{"compound": "BaNb3O7N", "space_group": "Cm, No. 8", "method": "r2SCAN shifted to the HSE06 gap", "zero-frequency electronic refractive index": 2.19, "electronic part of the relative permittivity (εel)": 4.79, "589 nm refractive index": 2.29, "zero-frequency electronic birefringence Δn(0)": 0.153, "birefringence (λ = 589 nm)": 0.199, "direct absorption onset at α = 1 μm⁻¹ [eV]": 2.85}
{"compound": "ScMoO4Cl", "space_group": "C2/m, No. 12", "method": "r2SCAN shifted to the HSE06 gap", "zero-frequency electronic refractive index": 1.89, "electronic part of the relative permittivity (εel)": 3.56, "589 nm refractive index": 1.94, "zero-frequency electronic birefringence Δn(0)": 0.018, "birefringence (λ = 589 nm)": 0.020, "reciprocal dispersive power": 25}
{"compound": "PbCeBr6", "space_group": "R-3, No. 148", "method": "r2SCAN+rVV10 shifted to the HSE06 gap", "zero-frequency electronic refractive index": 2.20, "electronic part of the relative permittivity (εel)": 4.82, "589 nm refractive index": 2.59, "zero-frequency electronic birefringence Δn(0)": 0.006, "birefringence (λ = 589 nm)": 0.093, "direct absorption onset at α = 1 μm⁻¹ [eV]": 2.20}
{"compound": "CuZn11Mo12O48", "space_group": "P1", "method": "r2SCAN shifted to the HSE06 gap", "zero-frequency electronic refractive index": 1.90, "electronic part of the relative permittivity (εel)": 3.60, "589 nm refractive index": 1.93, "zero-frequency electronic birefringence Δn(0)": 0.023, "birefringence (λ = 589 nm)": 0.024, "reciprocal dispersive power": 40}
{"compound": "Ca2PtN2", "space_group": "I4/mmm", "method": "r2SCAN shifted to the HSE06 gap", "zero-frequency electronic refractive index": 3.13, "electronic part of the relative permittivity (εel)": 9.82, "589 nm refractive index": 5.18, "zero-frequency electronic birefringence Δn(0)": 0.988, "birefringence (λ = 589 nm)": 3.573, "direct absorption onset at α = 1 μm⁻¹ [eV]": 1.36}
{"compound": "RbNa2Ag3As2", "space_group": "R-3m, No. 166", "method": "r2SCAN+rVV10 shifted to the HSE06 gap", "zero-frequency electronic refractive index": 3.18, "electronic part of the relative permittivity (εel)": 10.1, "589 nm refractive index": 3.70, "zero-frequency electronic birefringence Δn(0)": 0.254, "birefringence (λ = 589 nm)": 0.169, "direct absorption onset at α = 1 μm⁻¹ [eV]": 1.05}
{"compound": "PbBiO2Cl", "space_group": "Cmcm, No. 63", "method": "r2SCAN shifted to the HSE06 gap", "zero-frequency electronic refractive index": 2.26, "electronic part of the relative permittivity (εel)": 5.11, "589 nm refractive index": 2.35, "zero-frequency electronic birefringence Δn(0)": 0.085, "birefringence (λ = 589 nm)": 0.084, "reciprocal dispersive power": 19}
{"compound": "K2PrCl5", "space_group": "Pnma, No. 62", "method": "r2SCAN+rVV10 shifted to the HSE06 gap", "zero-frequency electronic refractive index": 1.73, "electronic part of the relative permittivity (εel)": 2.99, "589 nm refractive index": 1.76, "zero-frequency electronic birefringence Δn(0)": 0.012, "birefringence (λ = 589 nm)": 0.013, "reciprocal dispersive power": 42}
{"compound": "RbZnTiCl6", "space_group": "C2, No. 5", "method": "r2SCAN+U+rVV10 shifted to the HSE06 gap", "zero-frequency electronic refractive index": 1.73, "electronic part of the relative permittivity (εel)": 3.01, "589 nm refractive index": 1.77, "zero-frequency electronic birefringence Δn(0)": 0.027, "birefringence (λ = 589 nm)": 0.034, "reciprocal dispersive power": 27}
{"compound": "SrSn2Te3", "space_group": "Immm, No. 71", "method": "r2SCAN+rVV10 shifted to the HSE06 gap", "zero-frequency electronic refractive index": 4.28, "electronic part of the relative permittivity (εel)": 18.3, "589 nm refractive index": 4.46, "zero-frequency electronic birefringence Δn(0)": 0.941, "birefringence (λ = 589 nm)": 1.921, "direct absorption onset at α = 1 μm⁻¹ [eV]": 1.07}
{"compound": "C16H32N4O8S2", "space_group": "P-1", "method": "r2SCAN+rVV10 shifted to the HSE06 gap", "zero-frequency electronic refractive index": 1.69, "electronic part of the relative permittivity (εel)": 2.86, "589 nm refractive index": 1.73, "zero-frequency electronic birefringence Δn(0)": 0.220, "birefringence (λ = 589 nm)": 0.262, "reciprocal dispersive power": 22}
{"compound": "Ba2LuFeO6", "space_group": "Fm-3m", "method": "r2SCAN+U shifted to the HSE06 gap", "zero-frequency electronic refractive index": 2.54, "electronic part of the relative permittivity (εel)": 6.46, "589 nm refractive index": 2.96, "direct absorption onset at α = 1 μm⁻¹ [eV]": 2.44, "computed optical absorption onset relative to Eg [eV]": 0.18, "direct absorption onset at α = 10 μm⁻¹ [eV]": 2.55}
{"compound": "ZnRh2Te4", "space_group": "Fd-3m, No. 227", "method": "r2SCAN+rVV10 shifted to the HSE06 gap", "zero-frequency electronic refractive index": 4.00, "electronic part of the relative permittivity (εel)": 16.0, "589 nm refractive index": 4.87, "direct absorption onset at α = 1 μm⁻¹ [eV]": 1.14, "computed optical absorption onset relative to Eg [eV]": 0.69, "direct absorption onset at α = 10 μm⁻¹ [eV]": 1.36}
{"compound": "BaPdF4", "space_group": "Fddd, No. 70", "method": "r2SCAN shifted to the HSE06 gap", "zero-frequency electronic refractive index": 1.61, "electronic part of the relative permittivity (εel)": 2.60, "589 nm refractive index": 1.64, "zero-frequency electronic birefringence Δn(0)": 0.104, "birefringence (λ = 589 nm)": 0.108, "reciprocal dispersive power": 31}
{"compound": "Ba3(BH4)3(BO3)", "space_group": "Cmc2_1, No. 36", "method": "r2SCAN shifted to the HSE06 gap", "zero-frequency electronic refractive index": 1.62, "electronic part of the relative permittivity (εel)": 2.62, "589 nm refractive index": 1.64, "zero-frequency electronic birefringence Δn(0)": 0.016, "birefringence (λ = 589 nm)": 0.017, "reciprocal dispersive power": 51}
{"compound": "calcium astatide (CaAt2)", "space_group": "P-3m1, No. 164", "method": "r2SCAN+rVV10 shifted to the HSE06 gap", "zero-frequency electronic refractive index": 2.10, "electronic part of the relative permittivity (εel)": 4.42, "589 nm refractive index": 2.19, "zero-frequency electronic birefringence Δn(0)": 0.009, "birefringence (λ = 589 nm)": 0.013, "reciprocal dispersive power": 17}
{"compound": "NdMn3V4O12", "space_group": "R-3, No. 148", "method": "r2SCAN+U shifted to the HSE06 gap", "remark": "4f levels left out", "zero-frequency electronic refractive index": 2.85, "electronic part of the relative permittivity (εel)": 8.13, "589 nm refractive index": 2.98, "direct absorption onset at α = 1 μm⁻¹ [eV]": 1.62, "computed optical absorption onset relative to Eg [eV]": 0.02, "direct absorption onset at α = 10 μm⁻¹ [eV]": 1.77}
{"compound": "Li4InSbO6", "space_group": "C2, No. 5", "method": "r2SCAN shifted to the HSE06 gap", "zero-frequency electronic refractive index": 1.81, "electronic part of the relative permittivity (εel)": 3.29, "589 nm refractive index": 1.84, "zero-frequency electronic birefringence Δn(0)": 0.030, "birefringence (λ = 589 nm)": 0.031, "reciprocal dispersive power": 45}
{"compound": "CuCd2NpO6", "space_group": "C2/m, No. 12", "method": "r2SCAN shifted to the HSE06 gap", "zero-frequency electronic refractive index": 2.23, "electronic part of the relative permittivity (εel)": 4.99, "589 nm refractive index": 2.35, "zero-frequency electronic birefringence Δn(0)": 0.136, "birefringence (λ = 589 nm)": 0.199, "reciprocal dispersive power": 11}
{"compound": "CaYAsSe", "space_group": "R3m", "method": "r2SCAN+rVV10 shifted to the HSE06 gap", "zero-frequency electronic refractive index": 2.85, "electronic part of the relative permittivity (εel)": 8.10, "589 nm refractive index": 3.53, "zero-frequency electronic birefringence Δn(0)": 0.108, "birefringence (λ = 589 nm)": 0.267, "direct absorption onset at α = 1 μm⁻¹ [eV]": 1.93}
{"compound": "Rb2YbI4", "space_group": "I4/mmm, No. 139", "method": "r2SCAN+rVV10 shifted to the HSE06 gap", "zero-frequency electronic refractive index": 1.73, "electronic part of the relative permittivity (εel)": 3.01, "589 nm refractive index": 1.78, "zero-frequency electronic birefringence Δn(0)": 0.021, "birefringence (λ = 589 nm)": 0.034, "reciprocal dispersive power": 20}
{"compound": "claudetite II (arsenic trioxide)", "experiment": "refractive index = 1.92 (claudetite, at 589 nm, anisotropic crystal), size of the birefringence = 0.14 (claudetite, greatest minus least index)", "method": "r2SCAN+rVV10 shifted to the HSE06 gap", "zero-frequency electronic refractive index": 1.92, "electronic part of the relative permittivity (εel)": 3.69, "589 nm refractive index": 1.97, "zero-frequency electronic birefringence Δn(0)": 0.113, "birefringence (λ = 589 nm)": 0.128, "reciprocal dispersive power": 29}
{"compound": "Rb3Ac3NpS8", "space_group": "R-3m, No. 166", "method": "r2SCAN+rVV10 shifted to the HSE06 gap", "zero-frequency electronic refractive index": 2.00, "electronic part of the relative permittivity (εel)": 4.01, "589 nm refractive index": 2.07, "zero-frequency electronic birefringence Δn(0)": 0.118, "birefringence (λ = 589 nm)": 0.141, "reciprocal dispersive power": 19}
{"compound": "Bi2PdZrO6", "space_group": "C2, No. 5", "method": "r2SCAN shifted to the HSE06 gap", "zero-frequency electronic refractive index": 2.47, "electronic part of the relative permittivity (εel)": 6.10, "589 nm refractive index": 2.61, "zero-frequency electronic birefringence Δn(0)": 0.063, "birefringence (λ = 589 nm)": 0.092, "reciprocal dispersive power": 12}
{"compound": "LiZn2ReN4", "space_group": "Pmn2_1, No. 31", "method": "r2SCAN shifted to the HSE06 gap", "zero-frequency electronic refractive index": 2.52, "electronic part of the relative permittivity (εel)": 6.37, "589 nm refractive index": 2.69, "zero-frequency electronic birefringence Δn(0)": 0.108, "birefringence (λ = 589 nm)": 0.138, "reciprocal dispersive power": 11}
{"compound": "CsRbCl2F2", "space_group": "I4mm, No. 107", "method": "r2SCAN shifted to the HSE06 gap", "zero-frequency electronic refractive index": 1.66, "electronic part of the relative permittivity (εel)": 2.75, "589 nm refractive index": 1.70, "zero-frequency electronic birefringence Δn(0)": 0.487, "birefringence (λ = 589 nm)": 0.567, "direct absorption onset at α = 1 μm⁻¹ [eV]": 4.85}
{"compound": "C6H18HgMnN4Sb2Se5", "space_group": "P-1", "method": "r2SCAN+rVV10 shifted to the HSE06 gap", "zero-frequency electronic refractive index": 2.41, "electronic part of the relative permittivity (εel)": 5.82, "589 nm refractive index": 2.93, "zero-frequency electronic birefringence Δn(0)": 0.340, "birefringence (λ = 589 nm)": 1.122, "direct absorption onset at α = 1 μm⁻¹ [eV]": 2.15}
{"compound": "K4LiCu3F12", "space_group": "Im-3m, No. 229", "method": "r2SCAN shifted to the HSE06 gap", "zero-frequency electronic refractive index": 2.58, "electronic part of the relative permittivity (εel)": 6.65, "direct absorption onset at α = 1 μm⁻¹ [eV]": 1.14, "computed optical absorption onset relative to Eg [eV]": 0.00, "direct absorption onset at α = 10 μm⁻¹ [eV]": 1.17, "ideal solar cell efficiency η (thickness L = 0.5 μm, direct absorption) [%]": 33.3}
{"compound": "TlAg5F6", "space_group": "C2/m, No. 12", "method": "r2SCAN shifted to the HSE06 gap", "zero-frequency electronic refractive index": 2.01, "electronic part of the relative permittivity (εel)": 4.03, "589 nm refractive index": 2.10, "zero-frequency electronic birefringence Δn(0)": 0.043, "birefringence (λ = 589 nm)": 0.054, "direct absorption onset at α = 1 μm⁻¹ [eV]": 3.24}
{"compound": "Tl2WCl2F4", "space_group": "C2/m", "method": "r2SCAN+U shifted to the HSE06 gap", "zero-frequency electronic refractive index": 1.92, "electronic part of the relative permittivity (εel)": 3.70, "589 nm refractive index": 1.98, "zero-frequency electronic birefringence Δn(0)": 0.092, "birefringence (λ = 589 nm)": 0.102, "direct absorption onset at α = 1 μm⁻¹ [eV]": 3.48}
{"compound": "Cs4KCuSb2", "space_group": "R-3m", "method": "r2SCAN+rVV10 shifted to the HSE06 gap", "zero-frequency electronic refractive index": 2.58, "electronic part of the relative permittivity (εel)": 6.68, "589 nm refractive index": 3.94, "zero-frequency electronic birefringence Δn(0)": 0.275, "birefringence (λ = 589 nm)": 1.837, "direct absorption onset at α = 1 μm⁻¹ [eV]": 1.85}
{"compound": "SrBi4S7", "space_group": "Cm, No. 8", "method": "r2SCAN shifted to the HSE06 gap + spin-orbit coupling", "zero-frequency electronic refractive index": 3.32, "electronic part of the relative permittivity (εel)": 11.0, "589 nm refractive index": 4.09, "zero-frequency electronic birefringence Δn(0)": 0.277, "birefringence (λ = 589 nm)": 0.508, "direct absorption onset at α = 1 μm⁻¹ [eV]": 1.35}